First-principles data

We ran r2SCAN+SOC on electrons as charge carriers in YAgSeS [P2₁, #4] and found that its Seebeck coefficient (1e+18 cm⁻³ doping, 600 K) is -501 uV/K, its Seebeck coefficient (1e+19 cm⁻³ doping, 600 K) is -308 uV/K, its Seebeck coefficient (1e+20 cm⁻³ doping, 600 K) is -150 uV/K and its Seebeck coefficient (1e+21 cm⁻³ doping, 600 K) is -99 uV/K.